When Al on Si's site next to Al on Si's site in 4H-SiC (P63mc) (4H polytype, charge 0, spin 1, on the quasi-cubic site of Si and the quasi-cubic site of Si, about Cs symmetry) is calculated with r2SCAN on HSE06 geometries (remark: the ground state is unsure; probably depends on the cell's size), the spin population summed over all Al atoms is 0.05 electrons, the spin population summed over all C atoms is 1.91 electrons and the spin population summed over all Si atoms is 0.04 electrons. We ran r2SCAN with HSE06 band edges on Sc on Ti's site in anatase TiO2 (I41/amd) (in the growth that favours it most, with chemical potentials relative to the elements of -8.03 eV for Sc and -7.8 eV for Ti) (remark: not checked against measurements) and found that its defect formation energy of the +1 charge state for E_F at the valence band edge is 1.23 eV. We ran HSE06 ΔSCF on r2SCAN geometries on an O atom (neighbours Ga at 1.90 Å (which has 4 O), Zn at 2.01 Å (4 O), In at 2.17 Å (5 O), In at 2.28 Å (6 O)) in amorphous In-Ga-Zn oxide (In:Ga:Zn = 3:1:1) (defect-free, quenched sample 6) (remark: not checked against measurements; a learned potential made the glass) and found that its O 1s core-level binding energy shift relative to the O average in the defect-free film is 0.47 eV. When a Ga atom (bonded to 5 O; 3.87 Å from the defect) at interstitial H (charge +1; as a hydroxyl; nearest metals Ga at 2.4 Å, Ga at 2.5 Å, Ga at 2.9 Å, In at 3.0 Å and Ga at 3.1 Å) in In-Ga-O in the amorphous phase (In:Ga at. ratio 1:5) is calculated with LAK on r2SCAN geometries (remark: such values missed their lab check; a learned potential made the glass; includes a lasting rearrangement of the glass), the C_Q (e²qQ/h) of ⁷¹Ga is 10.1 MHz. When the reaction O-GeMe3* + O3 → O-GeMe2(OOOMe)* (oxidant's insertion; following O-H* + GeMe4 → O-GeMe3* + CH4; the grafted Ge is bonded to one O of the surface) on hydroxylated (101) surface of α-cristobalite SiO2, 4.9 OH nm⁻², all single silanols (1.63 nm² slab cell) is calculated with transition-state theory on r2SCAN+rVV10 (remark: not checked against measurements; one determinant describes ozone poorly), the log10 of the rate constant in s⁻¹ from the adsorbed state at 300 °C is 3.7 and the log10 of the rate constant in s⁻¹ from the adsorbed state at 400 °C is 4.9. When H2F3⁻-mediated Si–O bond scission in the SiO2 model cluster Si(OSiH3)(OH)F-OSiH3 in water (3 added explicit waters, c(etchant) = 1 mol/L, along the associative path) is calculated with B3LYP-D4/C-PCM (remark: this method missed its lab check), the rise in G at 25 °C evaluated between the same two points as the ωB97M-V barrier is 51.4 kJ/mol. We ran PBEsol on HSE06 geometries on Ag on Zn's site next to interstitial H in wurtzite ZnO (P63mc) (charge +1, spin 1/2, about Cs symmetry, nucleus: O with 4 Zn at 1.99 to 2.00 Å, 2.99 Å from the atom with the most spin) (remark: sensitive to the k-mesh) and found that its ¹⁷O A_iso is -5.01 MHz, its ¹⁷O anisotropic HFCC A_aniso (A∥ = A_iso + 2A_aniso) is -1.35 MHz, its C_Q(¹⁷O) is -0.68 MHz and its atomic spin population (Voronoi partitioning) is 0.009 electrons. When N2H4* dissociation to 2 NH2* on Rh(111) pre-covered with 11.9 F atoms/nm² (simulation cell of 1.01 nm² in the surface plane) is calculated with harmonic transition-state theory on optB88-vdW//rev-vdW-DF2 (remark: the same calculation in rev-vdW-DF2 missed its lab check on clean surfaces' barriers), the log10(k_1/s⁻¹), forward step, T = 200 °C is -8.6, the log10(k_1/s⁻¹), forward step, T = 300 °C is -4.7 and the log10(k_1/s⁻¹), forward step, T = 400 °C is -2.0. When a C atom (bonded to 3 H and O; one of 3 alike) of intact adsorbed Si(nPr)(OMe)3 on bare (100) face of TiN (surface coverage 0.56 nm⁻²) is calculated with r2SCAN ΔSCF on r2SCAN+rVV10 geometries (remark: its lab check passed, but had no case like this; the hole is probably overscreened in this small cell), the BE(C 1s) relative to the Fermi edge with single-line experimental calibration is 287.59 eV. When the reaction Al-O + H2 → Al-H + H-O of one molecule with one Al-O bond in glassy Zr2Al2O7 (at one 2.08 Å bond picked as typical, with the attacked Al bonded to 5 O, and the leaving O to 2 Al and 2 Zr at angles of 91°, 94° and 109° to the bond, at the transition state) is calculated with r2SCAN+rVV10 (remark: a learned potential made the glass; other bonds change too; a higher saddle may lie on the way), the q_Bader(attacked Al) is 2.47 e, the QTAIM charge of the leaving O atom is -1.38 e, the net Bader charge on the reacting molecule's attacking H is -0.38 e and the transferred-H Bader charge is 0.30 e. We ran LAK on r2SCAN geometries on an O atom (bonded to 2 In and 1 Zn; to 2 In and 2 Zn without the defect; 3.45 Å from the defect) at interstitial H (charge -1; as H on metal; nearest metals In at 2.0 Å, In at 2.1 Å, In at 2.8 Å, In at 3.0 Å and Zn at 3.0 Å) in In-Zn-O in the amorphous phase (In:Zn at. ratio 2:1) (remark: such values missed their lab check; a learned potential made the glass; usually not the lowest form at this charge; includes a lasting rearrangement of the glass) and found that its C_Q(¹⁷O) is 3.02 MHz. When the reaction HCHO* → CH2* + O* on Ru(0001) precovered with 9.8 CO per nm² (1.02 nm² cell) is calculated with rev-vdW-DF2, the stretched C-O bond length in the TS geometry (bond breaking) is 1.98 Å, the magnitude of the TS imaginary frequency with the slab atoms held fixed is 368 cm^-1, the q_Bader(ads) at the TS is -0.71 e and the ΔE_ZPE‡ for the forward reaction is -0.07 eV. We ran HSE06 on a P vacancy near the interface of pseudomorphic In0.5Ga0.5As on InP(001) (2.3 Å into the InP from interface 1, at a site bonded to 4 In) (remark: one site in one model; one charge is only metastable; this method missed its lab check; includes rebonding) and found that its mass-weighted distortion ΔQ (+1/-1) is 18.2 amu^½ Å. We ran rev-vdW-DF2 on an ordered monolayer of the thiol C6HF5S (R-SH → RS* + ½ H2, R = pentafluorophenyl) on clean Ag(111) (surface density 2.78 molecules per nm², 1 in each cell) (remark: this kind of calculation missed its lab check; without the metal adatoms that real thiolates bind) and found that its z_max(molecules) − z_max(uncoated surface), excluding H atoms is 6.0 Å. When an O atom (bonded to 2 Ga and 1 Zn; 3.89 Å from the defect) at an O vacancy (charge +2; the missing O was bonded to 2 Ga and 1 Zn; nearest metals Zn at 2.6 Å, Zn at 3.0 Å, Ga at 3.1 Å, Ga at 3.2 Å and Ga at 3.6 Å) in Ga-Zn-O in the amorphous phase (Ga:Zn at. ratio 2:1) is calculated with HSE06 on r2SCAN geometries (remark: such values missed their lab check; a learned potential made the glass), the C_Q(¹⁷O) is 5.90 MHz. We ran r2SCAN ΔSCF on r2SCAN+rVV10 geometries on a surface O atom (bonded to 2 Al, and to Co of the adsorbate; accepting an H bond from O; 0.1 Å below the adsorbate-free surface's top heavy atom) beside the adsorbed product of the step O-H* + CoCp2 → O-Co(C5H5)* + CpH on (0001)-oriented α-Al2O3 with its surface hydroxylated to 15.3 bridging OH per nm² (surface coverage 0.73 nm⁻²) (remark: its lab check passed, but had no case like this; the program warned about the relaxation's electronic state; the product may have lower forms) and found that its E_B(O 1s) (adsorbate-free surface E_vac = 0, calibrated to one experimental line) is 533.10 eV, its O 1s core-level shift with respect to the substrate line is -1.14 eV, its O 1s core-level shift excluding final-state screening, relative to the same line of the substrate is -0.99 eV and its O 1s final-state shift vs. the substrate line is -0.15 eV.